DFT results

We ran DFT (r2SCAN) on Sc9Zr4In11 [Cmmm] and found that its electrons per atom (filled shells, In 5p) is 2.4 and its band centre from the Fermi level (filled shells, In 5p) is -2.63 eV.
We ran DFT (r2SCAN) on Cr$_2$Co$_{21}$B$_6$ [Fm$\bar{3}$m] and found that its electrons per atom (filled shells, Cr 3d) is 5.0, its band centre from the Fermi level (filled shells, Cr 3d) is -2.79 eV, its electrons per atom (filled shells, Co 3d) is 7.8, its band centre from the Fermi level (filled shells, Co 3d) is -2.71 eV, its electrons per atom (filled shells, B 2p) is 2.9 and its band centre from the Fermi level (filled shells, B 2p) is -4.79 eV.
When BaZn2Bi2 [Pnma] is calculated with r²SCAN+rVV10, the electrons per atom (filled shells, Bi 6p) is 4.6 and the band centre from the Fermi level (filled shells, Bi 6p) is -2.64 eV.
When TaNiRhZn [F-43m] is calculated with DFT (r2SCAN), the electrons per atom (filled shells, Zn 3d) is 9.9 and the band centre from the Fermi level (filled shells, Zn 3d) is -7.46 eV.
We ran DFT (r2SCAN) on Ti$_3$Rh$_2$Cu [P4/mmm] and found that its electrons per atom (filled shells, Ti 3d) is 2.8, its band centre from the Fermi level (filled shells, Ti 3d) is -2.42 eV, its electrons per atom (filled shells, Rh 4d) is 8.3, its band centre from the Fermi level (filled shells, Rh 4d) is -3.65 eV, its electrons per atom (filled shells, Cu 3d) is 9.6 and its band centre from the Fermi level (filled shells, Cu 3d) is -3.56 eV.
When YSc$_5$Ag$_4$ [P4/mmm] is calculated with DFT (r2SCAN), the electrons per atom (filled shells, Y 4d) is 2.3, the band centre from the Fermi level (filled shells, Y 4d) is -0.85 eV, the electrons per atom (filled shells, Sc 3d) is 1.8, the band centre from the Fermi level (filled shells, Sc 3d) is -1.43 eV, the electrons per atom (filled shells, Ag 4d) is 9.7 and the band centre from the Fermi level (filled shells, Ag 4d) is -5.30 eV.
We ran DFT (r2SCAN) on CaFe$_4$As$_3$ [Pnma] and found that its electrons per atom (filled shells, Fe 3d) is 6.7, its band centre from the Fermi level (filled shells, Fe 3d) is -3.03 eV, its electrons per atom (filled shells, As 4s) is 1.7, its band centre from the Fermi level (filled shells, As 4s) is -11.79 eV, its electrons per atom (filled shells, As 4p) is 4.2 and its band centre from the Fermi level (filled shells, As 4p) is -3.88 eV.
When Cs$_4$U$_3$PuS$_8$ [R$\bar{3}$m] is calculated with r²SCAN+rVV10, the electrons per atom (filled shells, Pu 5f) is 5.4, the band centre from the Fermi level (filled shells, Pu 5f) is -1.09 eV, the electrons per atom (filled shells, S 3p) is 4.7 and the band centre from the Fermi level (filled shells, S 3p) is -3.77 eV.
We ran DFT (r2SCAN) on TaNiRuZn [F-43m] and found that its electrons per atom (filled shells, Ta 5d) is 4.0, its band centre from the Fermi level (filled shells, Ta 5d) is -3.30 eV, its electrons per atom (filled shells, Ni 3d) is 8.8, its band centre from the Fermi level (filled shells, Ni 3d) is -2.57 eV, its electrons per atom (filled shells, Ru 4d) is 7.6 and its band centre from the Fermi level (filled shells, Ru 4d) is -2.89 eV.
When Y$_3$InN [P6$_3$/mmc] is calculated with DFT (r2SCAN), the electrons per atom (filled shells, N 2p) is 4.1 and the band centre from the Fermi level (filled shells, N 2p) is -3.96 eV.
We ran r²SCAN+rVV10 on Y$_8$GeTe$_3$S$_3$ [R$\bar{3}$m] and found that its electrons per atom (filled shells, Y 4d) is 2.2, its band centre from the Fermi level (filled shells, Y 4d) is -3.00 eV, its electrons per atom (filled shells, Ge 4s) is 1.4, its band centre from the Fermi level (filled shells, Ge 4s) is -8.55 eV, its electrons per atom (filled shells, Ge 4p) is 3.2 and its band centre from the Fermi level (filled shells, Ge 4p) is -2.08 eV.
We ran DFT (r2SCAN) on Sc$_4$Pt$_3$Zn [R$\bar{3}$m] and found that its electrons per atom (filled shells, Sc 3d) is 1.9, its band centre from the Fermi level (filled shells, Sc 3d) is -2.71 eV, its electrons per atom (filled shells, Pt 5d) is 9.0, its band centre from the Fermi level (filled shells, Pt 5d) is -3.84 eV, its electrons per atom (filled shells, Zn 3d) is 9.9 and its band centre from the Fermi level (filled shells, Zn 3d) is -7.53 eV.
When C$_{13}$H$_8$Br$_2$ClNO [P$\bar{1}$] is calculated with r²SCAN+rVV10, the electrons per atom (filled shells, C 2p) is 2.6, the band centre from the valence band top (filled shells, C 2p) is -5.13 eV, the electrons per atom (filled shells, H 1s) is 0.6, the band centre from the valence band top (filled shells, H 1s) is -6.30 eV, the electrons per atom (filled shells, O 2p) is 4.6 and the band centre from the valence band top (filled shells, O 2p) is -4.99 eV.
When Sr2CuAu4Ga3 [P-4m2] is calculated with DFT (r2SCAN), the electrons per atom (filled shells, Cu 3d) is 9.8, the band centre from the Fermi level (filled shells, Cu 3d) is -2.42 eV, the electrons per atom (filled shells, Au 5d) is 9.6, the band centre from the Fermi level (filled shells, Au 5d) is -5.05 eV, the electrons per atom (filled shells, Ga 4s) is 1.5 and the band centre from the Fermi level (filled shells, Ga 4s) is -6.40 eV.
When tetragonal chalcocite (Cu$_2$S) is calculated with DFT (r2SCAN), the electrons per atom (filled shells, Cu 3d) is 9.8, the band centre from the valence band top (filled shells, Cu 3d) is -2.47 eV, the electrons per atom (filled shells, S 3p) is 5.0 and the band centre from the valence band top (filled shells, S 3p) is -4.64 eV.
We ran r²SCAN+rVV10 on Ba$_3$Bi$_6$GeSe$_{13}$ [P2$_1$/m] and found that its electrons per atom (filled shells, Ba 5p) is 6.0, its band centre from the valence band top (filled shells, Ba 5p) is -12.64 eV, its electrons per atom (filled shells, Bi 6s) is 2.0, its band centre from the valence band top (filled shells, Bi 6s) is -10.34 eV, its electrons per atom (filled shells, Bi 6p) is 2.3 and its electrons per atom (filled shells, Ge 4s) is 1.9.